First-principles data

- SnVO4 in P-1, bands: r2scan, kelvin: 600: r2SCAN+DMFT on the frontier bands at 600 K instantaneous local magnetic moment along one axis from DMFT on the frontier bands 1 μ_B